Calculated properties

According to PET-OMAD-S (machine-learned potential), B3SbN2As2 (space group P3m1) has an elastic stiffness c11 of 142.6 GPa, an elastic stiffness c12 of 175.6 GPa, an elastic stiffness c13 of 24.94 GPa, an elastic stiffness c33 of 122.2 GPa and an elastic stiffness c44 of -16.03 GPa. At the PW91 level, Hf2ZrCN2 (space group Imm2) shows an E_form of -1.72 eV per atom. At the PW91 level, Ag3Zn (space group Pm-3m) shows a V/N of 17.1 Å³ per atom. According to DFT (PBE), Sr2CaTi2O7 (space group I4mm) (+1.5% uniaxial strain along [001], other dimensions held) has an average electron effective mass of 0.61 m₀. According to PBEsol0, BiSb3SeTe5 (space group R3m) has a theoretical energy band gap of 0.72 eV. According to MS2, normal spinel Mg2TiO4 (remark: doubtful) has an average electron effective mass of 2.76 m₀. At the HSE06@PBE level, CsInCl4 (space group P42/nmc) (-2.25% biaxial strain in the (001) plane, other dimensions held) shows a theoretical direct band gap of 5.166 eV. At the Stillinger-Weber (force field) level, Hg6SSe4Te (space group P3m1) shows an incompressibility of 51 GPa.